An O atom (bonded to 1 In, 1 Ga and 1 Zn; 3.11 Å from the defect) at interstitial H (charge -1; as H on metal; nearest metals Zn at 1.6 Å, Zn at 1.7 Å, Ga at 2.8 Å, Zn at 3.3 Å and Ga at 3.3 Å) in amorphous 2:1:2 indium-gallium-zinc oxide was studied in r2SCAN (remark: not checked against measurements; a learned potential made the glass; usually not the lowest form at this charge; without the cell's charged background, about 0.2 eV higher per unit of positive charge; with the core hole its sign may differ), where its initial-state O 1s binding-energy shift (relative to its element's mean in the defect-free film) equals 0.27 eV and its initial-state O 1s binding-energy shift (relative to the same atom without the defect) equals -0.11 eV. the aqueous conversion of [Ti(C9H6NO)(OH)3(H2O)] (distorted octahedral, singlet, ligand bound by 1 phenolic O and 1 ring N) to [Ti(C9H6NO)(OH)3] (trigonal bipyramidal, singlet, ligand bound by 1 phenolic O and 1 ring N) (balanced by liquid water; ligand, in any protonation state: 8-hydroxyquinolinate) was studied in r2SCAN-D4/SMD//B3LYP-D4 with no outer waters (remark: not checked against measurements), where its standard Gibbs energy change at 25 °C equals 3.3 kJ/mol. Within ωB97M-V without VV10//ωB97X-D3(BJ), gaseous SnF4(py) (name: tetrafluoro(pyridine)tin) is found to have a dipole moment of 9.46 D. Within detailed balance with unit sticking on r2SCAN+rVV10//rev-vdW-DF2, Al(C2H5)I2/Al3Sc(111) with mixed Al/Sc termination (remark: the same calculation in rev-vdW-DF2 missed its lab check on binding energies; some starts fell apart, so it may be short-lived) is found to have a log10 of the desorption rate constant in s⁻¹ (200 °C) of -7.1, a log10 of the desorption rate constant in s⁻¹ (300 °C) of -2.8 and a log10 of the desorption rate constant in s⁻¹ (400 °C) of 0.2. Ag in an interstitial position in MgO (with the pure elements as reservoirs) was studied in HSE06 (remark: a lower state may be missing; not checked against measurements), where its formation energy with Fermi level at valence band top (charge -1) equals 18.58 eV. The reaction Hf-N-H* + BCl3 → Hf-N-BCl2* + HCl (next cycle's ligand exchange; following N-H* + HfCl4 → N-HfCl3* + HCl and then N-HfCl3* + NH3 → N-HfCl2(NH2)* + HCl and then N-HfCl2(NH2)* + NH3 → N-HfCl(NH2)2* + HCl and then N-HfCl(NH2)2* + NH3 → N-Hf(NH2)3* + HCl; the grafted Hf is bonded to one N and two NH2 of the surface) on β-phase Si3N4(0001) with surface group densities of 6.0 nm⁻² (NH2) and 6.0 nm⁻² (NH) (1.50 nm² cell) was studied in transition-state theory on HSE06-D3(BJ)//r2SCAN+rVV10 (remark: r2SCAN+rVV10 missed its lab check on barriers; the products lie above the transition state), where its log10 of the rate constant of crossing the barrier in s⁻¹ (from an intermediate, 100 °C) equals 3.3, its log10 of the rate constant of crossing the barrier in s⁻¹ (from an intermediate, 200 °C) equals 5.6, its log10 of the rate constant of crossing the barrier in s⁻¹ (from an intermediate, 300 °C) equals 7.1 and its log10 of the rate constant of crossing the barrier in s⁻¹ (from an intermediate, 400 °C) equals 8.1. Within HISS + transition-state theory with a kT/h prefactor, a Si dangling bond (backed by three Si, a model of the Pb1 centre) near the interface of Si4O5N2 on Si(001) (1.0 Å into the Si from interface 2, total charge 0, reaction: Si-H + HF → Si-F + H2) (remark: one path at one site in one model; not checked against measurements) is found to have a log10 of the zero-point-corrected forward rate per second (at 125 °C) of -5.2, a log10 of the zero-point-corrected forward rate per second (at 400 °C) of 2.4, a log10 of the zero-point-corrected reverse rate per second (at 125 °C) of -11.6 and a log10 of the zero-point-corrected reverse rate per second (at 400 °C) of -1.3. Within PBEsol + Boltzmann transport, face-centred cubic rhodium (111) with 8.0 × 10¹⁸ nitrogen atoms per m², deposited randomly and annealed (mean of 2 samples, 100 Å² surface cell) (remark: the same calculation in r2SCAN missed its lab check) is found to have a diffuseness 1 - p of electron scattering (share of drift momentum lost, 0 if specular) of 0.808 and an added resistivity times thickness per surface of a thick film of 4.22 μΩ cm nm. The etch step (*O)3Si(CH3) + H2O(g) → (*O)2Si(CH3)(OH) + *OH (H2O breaking the Si-O back bond) on amorphous SiO2 with a surface Si-CH3 density of 4.1 nm⁻² (at the Si that starts bonded to O at 1.62, O at 1.64, O at 1.67 and C at 1.85 Å, whose 1.62 Å bond breaks, 1.45 nm² cell) was studied in HSE06-D3(BJ)//r2SCAN+rVV10 (remark: not checked against measurements; one patch of a glass that a learned potential made; one site of one small amorphous model), where its adsorption energy before reaction (negative if bound) equals -0.35 eV and its reaction energy (from the separated reactants to the product, at the best site found) equals -1.61 eV. Within r2SCAN on HSE06 geometries, an O vacancy defect in cubic Y2O3 (charge -1, spin 1/2, about C1 symmetry, nucleus: Y with 5 O at 2.28 to 2.30 Å, 4.0 Å from the atom with the most spin) (remark: hardly checked against measurements for such a metal; the orbital term is left out, and may be large; the isotropic part lacks core polarization) is found to have an isotropic ⁸⁹Y hyperfine coupling a of -52.1 MHz and an axial ⁸⁹Y hyperfine coupling b (A∥ = a + 2b) of -2.75 MHz. Within HSE06 on r2SCAN+rVV10 geometries, polar orthorhombic Hf0.5Zr0.5O2 (space group 29) with a cation-site Ti fraction of 6.25% ((111) film at +2% biaxial strain, one quasi-random Hf15Zr15Ti2O64 cell, uniform polarization reversal with the polar and spacer layers swapping roles) (remark: not checked against measurements; may be too low, as this method's own top may lie elsewhere; another path to the same state is lower) is found to have a switching barrier of 11.1 meV per formula unit. Within PBEsol, a single In adatom on TiN(111), with a full layer of O in the places of the next N (unreacted with the surface) (remark: the same calculation in r2SCAN+rVV10 missed its lab check; an idealized termination) is found to have a binding energy against the free atom (positive if bound) of 2.73 eV.